{"formula": "Al1 In2 Sc1", "sg": "P4/mmm", "case": "fixed YIn₂Al cell", "xc": "rVV10", "remark": "doubtful", "Fermi velocity averaged over the Fermi surface [10⁵ m/s]": 5.761}
{"formula": "AgIn3", "sg": "P4/mmm", "xc": "PBEsol+D3(BJ)", "Fermi velocity averaged over the Fermi surface [10⁵ m/s]": 10.24}
{"formula": "Au1 Ca1", "sg": "Cmcm", "xc": "r²SCAN+D4", "remark": "doubtful", "Fermi velocity averaged over the Fermi surface [10⁵ m/s]": 5.424}
{"formula": "Ca2 Ni1 Pd1", "sg": "Fm3̄m", "case": "fixed Ca₂PtPd cell", "xc": "WC", "remark": "doubtful", "Fermi velocity averaged over the Fermi surface [10⁵ m/s]": 4.164, "maximum local spin moment [μB]": 0.000}
{"formula": "Al1 Ta1 Ti1 W1", "sg": "F4̄3m", "xc": "rSCAN", "remark": "doubtful", "Fermi velocity averaged over the Fermi surface [10⁵ m/s]": 1.873}
{"formula": "Au1 In1 Sc2", "sg": "P4/mmm", "case": "under 0.5 GPa", "xc": "HISS", "remark": "doubtful", "Fermi velocity averaged over the Fermi surface [10⁵ m/s]": 6.900}
{"formula": "Ag1 Li2 Zn1", "sg": "P4/mmm", "case": "under 6 GPa", "xc": "HSE06", "remark": "doubtful", "Fermi velocity averaged over the Fermi surface [10⁵ m/s]": 9.619}
{"formula": "Al3 Ga1", "sg": "Cmmm", "xc": "HSE06", "remark": "doubtful", "Fermi velocity averaged over the Fermi surface [10⁵ m/s]": 11.73}
{"formula": "Au1 Mg2 Rh1", "sg": "P4/mmm", "xc": "HSE06", "remark": "doubtful", "Fermi velocity averaged over the Fermi surface [10⁵ m/s]": 7.778}
{"formula": "Heusler YAu₂In", "sg": "Fm3̄m", "xc": "SCAN", "remark": "doubtful", "Fermi velocity averaged over the Fermi surface [10⁵ m/s]": 9.040}
{"formula": "Au1 In1 Pd2", "sg": "I4/mmm", "xc": "AM05", "remark": "doubtful", "Fermi velocity averaged over the Fermi surface [10⁵ m/s]": 9.791}
{"formula": "Ba2 Na1 Sr1", "sg": "F4̄3m", "case": "fixed Ba₂SrCa cell", "xc": "HSE06", "remark": "doubtful", "Fermi velocity averaged over the Fermi surface [10⁵ m/s]": 3.141}